{"formula": "theta-alumina", "case": "pair made of a nitrogen atom occupying an oxygen lattice site and a nitrogen atom occupying an oxygen lattice site, charge: -1 e, spin: 1/2, sites: O (CN 3, avg. O–Al 1.79 Å) and O (CN 3, avg. O–Al 1.79 Å), point group: ~C_2h", "xc": "r2SCAN on HSE06 geometries", "remark": "this charge is never the stable one", "net spin on all the Al atoms [electrons]": 0.01, "net spin on all the N atoms [electrons]": 0.93, "net spin on all the O atoms [electrons]": 0.06}
{"formula": "2H-aluminum nitride", "case": "pair made of a silicon atom occupying an aluminum lattice site and an aluminum vacancy defect, q = -1, S = 1/2, approximately C1 symmetry", "xc": "DD-PBE0 on HSE06 geometries", "net spin on all the Al atoms [electrons]": 0.01, "net spin on all the N atoms [electrons]": 0.99, "net spin on all the Si atoms [electrons]": 0.00}